Simulation summary

r2SCAN+rVV10 run on potassium beryllium germanide K2BeGe3 (Imm2) finished: formation energy = -0.14 eV per atom
DFT-r2SCAN run on Gd2O2Te (I4/mmm) finished: bulk modulus = 83 GPa